DFT results

Q: What does PBE+D3 give for Cd3MgO4 in No. 221 (remark: doubtful: the cell and its end members may not have kept one structure)?
A: The excess enthalpy over a mechanical mixture of Fm-3m MgO and Fm-3m CdO is 83.91 meV per atom.

Task: estimate the DFT (LDA) result for AlGaPSb(11-20) in No. 156 (8.2 Å film).
Answer: ionisation energy 5.26 eV

Task: estimate the DFT-PBE result for the neutral point defect Sn_i in C6Si5Sn in No. 156 (36-atom cell).
Answer: maximum host-atom displacement 1.500 angstrom

Task: estimate the HSE06+D3(BJ) result for a two-dimensional structure of AsI3 in No. 162 (1 layer) (remark: doubtful: the k-points may have missed a band edge, or a crossing of bands).
Answer: ionisation energy 6.77 eV

Task: estimate the DFT (LDA) result for CoFe3(100) in No. 51 (5.9 Å film).
Answer: electron work function 4.91 eV

Task: estimate the SevenNet-0 (machine-learned potential) result for ScAlN2 in P4/mmm.
Answer: G_H 141.9 GPa, Young's modulus (Voigt–Reuss–Hill average) 356.4 GPa, excess enthalpy over a mechanical mixture of Fm-3m ScN and Fm-3m AlN 166.1 meV per atom, isotropic Poisson ratio (VRH) 0.256, speed of sound (longitudinal, polycrystalline) 10.27 km/s and v_t (polycrystal) 5.885 km/s

Q: What does DFT-r2SCAN give for Sb2Ti(101) in No. 140 (6.6 Å film)?
A: The electron work function is 4.44 eV.

Task: estimate the PET-OMAD-S (machine-learned potential) result for the point defect Bi_Si in Pt2Si in No. 139 (1 in 8) (remark: doubtful).
Answer: substitution energy 3.46 eV

Q: What does DFT-PBEsol give for Fe3Mo(0001) in No. 194 (8.1 Å film)?
A: The electron work function is 5.19 eV.

Q: What does DFT (LDA) give for N2NbTa in No. 25 (under -1% of biaxial strain in the (010) plane ({11-20} on the underlying hexagonal axes))?
A: The density of states within about 0.4 eV of the Fermi energy is 0.101 states/eV per atom.

Q: What does DFT-PBEsol give for CO2Ti2(100) in No. 119 (4.9 Å film)?
A: The electron work function is 4.36 eV.

Q: What does PBE+D3(BJ) give for a two-dimensional structure of BiClInP in No. 160 (3 layers)?
A: The cleavage energy E_cl is 0.71 J m⁻².

Q: What does PBEsol+D3(BJ) give for O4SiSn(100) in No. 113 (4.5 Å film)?
A: The electron affinity (EA) is 5.24 eV.

Task: estimate the PBE0@PBE result for Al4AsP3(010) in No. 8 (3.9 Å film).
Answer: electron affinity (EA) 3.17 eV

Task: estimate the r2SCAN+D3(BJ) result for the point defect N_O (site 1 of 4) in CdO6Sn5 in No. 25 (1 in 12).
Answer: density of states within about 0.4 eV of the Fermi energy 0.091 states/eV per atom

Q: What does DFT-PBEsol give for the neutral point defect V_Bi in BiH6In in No. 123 (32-atom cell, from the pure elements)?
A: The ΔE_f is 1.33 eV.

Q: What does PET-MAD-S 1.6 (machine-learned potential) give for Cd2LaNaP4Zn2 in No. 6?
A: The compression modulus is 59 GPa.

Task: estimate the PBE+D3(BJ) result for a sheet of AsSbI6 in R3 (1 layer).
Answer: electron affinity (EA) 3.94 eV

Q: What does DFT-r2SCAN give for zircon GeO4Th?
A: The ΔE_f is -3.02 eV per atom.

Q: What does DFT-PBEsol give for AgCl6CsInK in No. 216?
A: The ΔE_f is -1.41 eV per atom.

Task: estimate the PET-OMat-S (machine-learned potential) result for Fe2MnNi3 in No. 47.
Answer: V/N 11.4 Å³ per atom

Q: What does DFT-PBEsol give for IrRu(11-20) in No. 187 (8.1 Å film)?
A: The avg. NN distance r_NN is 2.567 angstrom, the vertical distance between the film's topmost and bottommost nuclei is 6.522 angstrom and the shortest interatomic contact is 2.567 angstrom.

Task: estimate the DFT-PBEsol result for a neutral Cu vacancy (4-fold site) in SrCu2Sb2 in P4/nmm (30-atom cell, from the pure elements).
Answer: ΔE_f 0.27 eV

Q: What does DFT (LDA) give for a two-dimensional structure of H4MoN2Si in No. 38 (2 layers)?
A: The cleavage energy E_cl is 0.26 J m⁻².